| Formula | Space group | System | Method | Remark | Result | experiment |
|---|---|---|---|---|---|---|
| Ta<sub>2</sub>Ti<sub>2</sub>Mo<sub>5</sub> | Fmm2 | - | DFT-PBEsol | - | average DOS within approximately ±0.4 eV of the Fermi level 0.953 states/eV per atom; enthalpy of mixing ΔH<sub>mix</sub> from the Fmmm end members Ti<sub>4</sub>Mo<sub>5</sub> and Ta<sub>4</sub>Mo<sub>5</sub> 3.427 meV atom⁻¹ | - |
| ZrTa<sub>3</sub>Al<sub>2</sub>C<sub>2</sub> | P3m1 | neutral Zr monovacancy, 32-atom supercell | DFT-r2SCAN | - | average DOS within approximately ±0.4 eV of the Fermi level 0.306 states/eV per atom | - |
| alpha-tantalum hemicarbide | - | Ta-site Bi, sublattice concentration 1/18 | DFT-PBEsol | - | average DOS within approximately ±0.4 eV of the Fermi level 0.300 states/eV per atom | - |
| ordered Ta<sub>1.5</sub>Nb<sub>1.5</sub>WC<sub>2</sub> | P3m1 | - | r2SCAN+SOC | - | average DOS within approximately ±0.4 eV of the Fermi level 0.343 states/eV per atom | - |
| YbHg2 | P6/mmm | La substituting for Yb, 1 in 12 | DFT-r2SCAN | doubtful: the average over energy may be far from the value at the Fermi level itself, and can even change the other way | average DOS within approximately ±0.4 eV of the Fermi level 3.466 states/eV per atom | - |
| WRuCo2 | P4/mmm | neutral W-on-Ru antisite, 32-atom cell | DFT (LDA) | - | average DOS within approximately ±0.4 eV of the Fermi level 0.902 states/eV per atom | - |
| Ta2Sn3S2Se8 | P3m1 | neutral Se vacancy (site 6 of 8), 45-atom cell | HSE12s | - | average DOS within approximately ±0.4 eV of the Fermi level 0.270 states/eV per atom | - |
| D022 TiAl3 | I4/mmm | - | DFT-PBEsol | - | average DOS within approximately ±0.4 eV of the Fermi level 0.454 states/eV per atom | - |
| NiAs-type aluminum arsenide | P6<sub>3</sub>/mmc | As-site Br, sublattice concentration 1/24 | DFT-r2SCAN | - | average DOS within approximately ±0.4 eV of the Fermi level 0.120 states/eV per atom | - |
| TaTi15Ru12Cu4 | Fmmm | - | DFT-PBEsol | - | average DOS within approximately ±0.4 eV of the Fermi level 0.585 states/eV per atom | - |
| ordered CuSnAs<sub>0.5</sub>PSb<sub>0.5</sub> | C2 | - | vdW-DF2 | - | average DOS within approximately ±0.4 eV of the Fermi level 0.421 states/eV per atom | - |
| Ag<sub>2</sub>In | P-6m2 | In-site Sn (site 1 of 3), sublattice concentration 1/16 | OFR2 | doubtful | average DOS within approximately ±0.4 eV of the Fermi level 0.265 states/eV per atom | - |
| TaVPd<sub>6</sub> | P4/mmm | Ta-site Zr, sublattice concentration 1/4 | DFT-PBEsol | - | average DOS within approximately ±0.4 eV of the Fermi level 0.701 states/eV per atom; total spin moment per cell 8.012 Bohr magnetons; largest local spin magnetic moment μ<sub>spin</sub> 1.921 Bohr magnetons | - |
| MnCr<sub>2</sub>WO<sub>8</sub> | Cmmm | - | DFT-PBEsol | not the ground state | average DOS within approximately ±0.4 eV of the Fermi level 0.438 states/eV per atom; spin polarization near E<sub>F</sub> 44.99 %; largest local spin magnetic moment μ<sub>spin</sub> 2.773 Bohr magnetons | - |
| ordered PtS<sub>0.4</sub>Se<sub>1.2</sub>Te<sub>0.4</sub> | Cm | neutral Te monovacancy (site 1 of 2), 30-atom supercell | GFN1-xTB (tight binding) | - | average DOS within approximately ±0.4 eV of the Fermi level 0.376 states/eV per atom | - |
| Ir<sub>8</sub>SiO<sub>15</sub> | P1 | two widely spaced dopants | DFT-PBEsol | - | average DOS within approximately ±0.4 eV of the Fermi level 0.573 states/eV per atom; pairwise interaction energy ΔE<sub>int</sub> (positive = repulsive) -0.461 eV | - |
| Sc2RhPd | P4/mmm | - | DFT-r2SCAN | - | average DOS within approximately ±0.4 eV of the Fermi level 0.565 states/eV per atom | - |
| CaSc<sub>2</sub>Pt<sub>3</sub> | P4/mmm | Ca-site Cd, sublattice concentration 1/4 | optB88-vdW | - | average DOS within approximately ±0.4 eV of the Fermi level 0.489 states/eV per atom | - |
| TaRu3 | P63/mmc | neutral Ru vacancy, 24-atom cell | DFT-PBEsol | - | average DOS within approximately ±0.4 eV of the Fermi level 1.113 states/eV per atom | - |
| Co<sub>2</sub>Ni<sub>3</sub> | I4/mmm | - | DFT-PBEsol | doubtful: it relaxed to a cell whose proportions differ from the given one's by over 8% | average DOS within approximately ±0.4 eV of the Fermi level 1.145 states/eV per atom; spin polarization near E<sub>F</sub> -66.28 %; VRH shear modulus G 122.5 GPa; VRH Young's modulus 313.3 GPa; second-order elastic constant C<sub>11</sub> 448.1 GPa; second-order elastic constant C<sub>12</sub> 84.78 GPa | Co0.4Ni0.6 (alloy, Fm-3m): Young's modulus = 199.07 GPa (film, electrodeposited) |
| Ti<sub>3</sub>Ta<sub>3</sub>C<sub>4</sub>Si<sub>2</sub> | P-3m1 | - | DFT-PBEsol | - | average DOS within approximately ±0.4 eV of the Fermi level 0.337 states/eV per atom | - |
| Na<sub>2</sub>MnSnO<sub>4</sub> | P2/m | neutral O monovacancy (next to 1 Mn, 3 Na and 2 Sn), 32-atom supercell | DFT (LDA) | - | average DOS within approximately ±0.4 eV of the Fermi level 0.187 states/eV per atom; spin polarization near E<sub>F</sub> 72.64 %; total spin moment per cell 18.07 Bohr magnetons; largest local spin magnetic moment μ<sub>spin</sub> 4.656 Bohr magnetons | - |
| Ca<sub>3</sub>Ni<sub>4</sub>Si<sub>4</sub> | I-43m | neutral Si monovacancy, 33-atom supercell | DFT-r2SCAN | - | average DOS within approximately ±0.4 eV of the Fermi level 0.475 states/eV per atom | - |
| La<sub>5</sub>Co<sub>2</sub>Te | Fmmm | Co-site Al, sublattice concentration 1/8 | DFT-HSE06 | - | average DOS within approximately ±0.4 eV of the Fermi level 0.735 states/eV per atom | - |